Simulation summary

BSe, neutral B vacancy in a sheet, 36-atom cell | WC (remark: doubtful) | total magnetic moment per cell: 0.333 Bohr magnetons | largest on-site spin moment: 0.086 Bohr magnetons
MnB2GeO6 (R-3), tin on the boron site, site fraction 1/8 | r2SCAN meta-GGA (remark: doubtful: the moment doesn't fit the electron count, so bands are partly filled on this k-mesh) | total magnetic moment per cell: 20.11 Bohr magnetons | largest on-site spin moment: 4.396 Bohr magnetons
Ge2N2O (Cm), tantalum on the germanium site, site fraction 1/12 | DFT-LDA | total magnetic moment per cell: 0.926 Bohr magnetons | largest on-site spin moment: 0.491 Bohr magnetons
orthorhombic zinc silicon nitride (Pna21), gold on the silicon site, site fraction 1/8 | HLE16 | total magnetic moment per cell: 3 Bohr magnetons | largest on-site spin moment: 0.606 Bohr magnetons
Ba4SrAu2O8 (I4/mmm), neutral barium self-interstitial, 30 atoms per supercell | DFT-LDA | total magnetic moment per cell: 0.000 Bohr magnetons | largest on-site spin moment: 0.000 Bohr magnetons
LaCoN3 (P-1), neutral vacancy on the cobalt sublattice, 30 atoms per supercell | r2SCAN+rVV10 | total magnetic moment per cell: 1 Bohr magnetons | largest on-site spin moment: 1.183 Bohr magnetons
NaCaVO4 (Cmcm), titanium on the vanadium site, site fraction 1/4 | r2SCAN meta-GGA (remark: doubtful) | total magnetic moment per cell: 1 Bohr magnetons | largest on-site spin moment: 0.318 Bohr magnetons
BaSrTe2 (R3m), neutral Te vacancy (site 2 of 2), 28-atom cell | HSE06 hybrid DFT (remark: doubtful) | total magnetic moment per cell: 0.000 Bohr magnetons
RbAgPtF6 (P312), neutral silver self-interstitial, 27 atoms per supercell | r2SCAN meta-GGA (remark: doubtful: the moment doesn't fit the electron count, so bands are partly filled on this k-mesh) | total magnetic moment per cell: 0.545 Bohr magnetons | largest on-site spin moment: 0.112 Bohr magnetons
CaTiO3 (calcium titanate) (Imma), neutral vacancy on the oxygen sublattice (3-fold site), 40 atoms per supercell | DFT (PBEsol) (remark: doubtful: the moment doesn't fit the electron count, so bands are partly filled on this k-mesh) | total magnetic moment per cell: 1.508 Bohr magnetons | largest on-site spin moment: 0.105 Bohr magnetons
NaBa3SbO6 (R-3c), neutral Sb vacancy, 44-atom cell | AM05 | total magnetic moment per cell: 5 Bohr magnetons | largest on-site spin moment: 0.575 Bohr magnetons
MgAl2O4 (magnesium aluminate) (Cmcm), nickel on the aluminum site, site fraction 1/20 | DFT-LDA | total magnetic moment per cell: 1 Bohr magnetons | largest on-site spin moment: 0.716 Bohr magnetons
MgPdCuO4 (Imma), Au substituting for Cu, 1 in 4 | r2SCAN meta-GGA (remark: doubtful: the moment doesn't fit the electron count, so bands are partly filled on this k-mesh) | total magnetic moment per cell: 2.566 Bohr magnetons | largest on-site spin moment: 0.672 Bohr magnetons
Ga2AlAsSe3 (Cm), Hg substituting for Al, 1 in 6 | DFT (PBEsol) (remark: doubtful) | total magnetic moment per cell: 0.228 Bohr magnetons | largest on-site spin moment: 0.040 Bohr magnetons
MgGa2SnO6 (R3), neutral vacancy on the magnesium sublattice, 40 atoms per supercell | PBEsol+SOC | total magnetic moment per cell: 2 Bohr magnetons | largest on-site spin moment: 0.293 Bohr magnetons | highest atom-resolved orbital moment mL in absolute value: 0.003 Bohr magnetons
orthorhombic antimony trisulfide, rhenium on the antimony site (5-fold site), site fraction 1/16 | r2SCAN+rVV10 | total magnetic moment per cell: 2 Bohr magnetons
Sc6NiGa2 (P-62m), neutral antisite gallium on the scandium sublattice (13-fold site), 27 atoms per supercell | r2SCAN+rVV10 (remark: doubtful) | total magnetic moment per cell: 8.398 Bohr magnetons
CaMnP2O7 (calcium manganese pyrophosphate) (P-1), fluorine on the oxygen site (site 7 of 7), site fraction 1/28 | r2SCAN meta-GGA | total magnetic moment per cell: 19 Bohr magnetons | largest on-site spin moment: 4.585 Bohr magnetons
SiS2 (silicon disulfide) (P21/c), indium on the silicon site, 25% In-doped | PBEsol+SOC | total magnetic moment per cell: 0.999 Bohr magnetons | largest on-site spin moment: 0.277 Bohr magnetons | highest atom-resolved orbital moment mL in absolute value: 0.002 Bohr magnetons
InSbGeTe4 (R3m), neutral vacancy on the antimony sublattice, 28 atoms per supercell | N12-SX (remark: doubtful) | total magnetic moment per cell: 0.249 Bohr magnetons | largest on-site spin moment: 0.044 Bohr magnetons
Ga2AlBP4 (P3m1), neutral Ga vacancy (site 1 of 2), 32-atom cell | DFT (PBEsol) (remark: doubtful) | total magnetic moment per cell: 0.999 Bohr magnetons
YSeO3F (P21/c), gallium on the selenium site, site fraction 1/4 | mBEEF | total magnetic moment per cell: 1 Bohr magnetons | largest on-site spin moment: 0.318 Bohr magnetons
NaGeSbO5 (C2/c), N substituting for O (site 2 of 3), 1 in 20 | N12 | total magnetic moment per cell: 1 Bohr magnetons | largest on-site spin moment: 0.639 Bohr magnetons
chalcopyrite-type CuPN2, bismuth on the copper site, site fraction 1/8 | v2-sregTM | total magnetic moment per cell: 0.056 Bohr magnetons | largest on-site spin moment: 0.019 Bohr magnetons
FrMnBr3 (P63/mmc), neutral Fr vacancy, 30-atom cell | r2SCAN meta-GGA (remark: not the ground state) | total magnetic moment per cell: 29 Bohr magnetons | largest on-site spin moment: 4.498 Bohr magnetons
Sn3Ge12Si (P3m1), neutral F interstitial, 48-atom cell | r2SCAN+D3(BJ)-ATM (remark: doubtful) | total magnetic moment per cell: 0.363 Bohr magnetons | largest on-site spin moment: 0.033 Bohr magnetons
FeSi-type ruthenium monosilicide, titanium on the ruthenium site, site fraction 1/16 | HSE06 hybrid DFT (remark: doubtful) | total magnetic moment per cell: 0.250 Bohr magnetons | largest on-site spin moment: 0.480 Bohr magnetons
SrRhO6I (P312), neutral fluorine interstitial defect, 27 atoms per supercell | r2SCAN meta-GGA | total magnetic moment per cell: 1 Bohr magnetons | largest on-site spin moment: 0.198 Bohr magnetons
Cr2Ti2NbN5 (I4mm), neutral vacancy on the chromium sublattice (site 2 of 2), 50 atoms per supercell | r2SCAN meta-GGA (remark: not the ground state; doubtful) | total magnetic moment per cell: 24.57 Bohr magnetons
BaSr2ZnF8 (P2/m), neutral vacancy on the strontium sublattice, 36 atoms per supercell | MS0 | total magnetic moment per cell: 2 Bohr magnetons | largest on-site spin moment: 0.166 Bohr magnetons
Ruddlesden-Popper Sr2TiO4 (I4/mmm), Na substituting for Sr, 1 in 10 | DFT (PBEsol) (remark: doubtful: the moment doesn't fit the electron count, so bands are partly filled on this k-mesh) | total magnetic moment per cell: 0.703 Bohr magnetons | largest on-site spin moment: 0.065 Bohr magnetons
MgScTaO5 (Amm2), N substituting for O (site 2 of 6), 1 in 30 | r2SCAN meta-GGA | total magnetic moment per cell: 1 Bohr magnetons | largest on-site spin moment: 0.625 Bohr magnetons